Simulation summary

Formula, Symmetry, System, Theory, Remark, Result, measured
BPS4, I222, -, r2SCAN+rVV10, -, density 2.17 g/cm³; cohesive energy 4.05 eV/atom, "density 1.98 g/cm³ (α, orthorhombic, experimental, not X-ray)"
Br6Cs2LiSc, "Fm-3m, cubic", -, HSE06, -, theoretical least direct gap 4.38 eV, -
Rb2U2O7 (rubidium diuranate), "P21/c, monoclinic", -, HSE06, -, theoretical band gap 3.64 eV, -
Br on the Si face of 3C-SiC(111) at −2.05% strain, -, -, PBEsol, counted from the hydrogen-terminated face, added surface stress -10.2 N/m, -
GaCl2, Pnna, "(001) surface, against: Si", "HSE06, with the vacuum from r2SCAN+rVV10", -, ionisation energy by HSE06 7.61 eV; electron affinity by HSE06 3.06 eV, -
RbInO2, R-3m, -, r2SCAN, -, formation energy -1.74 eV per atom, -
Cu9K2S6, "Amm2, orthorhombic", -, r2SCAN, -, formation energy -0.45 eV per atom, -
H6Na2Th, "P-62m, hexagonal", -, r2SCAN, -, net magnetic moment 0.00 μB per atom, -
Br2Cd3, "P-3m1, trigonal", -, r2SCAN+rVV10, -, theoretical least direct gap 0.59 eV, -
AlGeO5Y, "Pbam, orthorhombic", -, r2SCAN, -, net magnetic moment 0.00 μB per atom, -
SeSiTh, "I4/mmm, tetragonal", -, r2SCAN+rVV10, -, density 8.01 g/cm³; cohesive energy 6.02 eV/atom; states at Fermi level 0.14 per eV per atom, "SeSiTh (tetragonal, P4/nmm): density 7.96 g/cm³ (directly measured density)"
Cl7InPd, "P-1, triclinic", without spin polarization, r2SCAN+rVV10, -, volume 25.0 Å³ per atom, -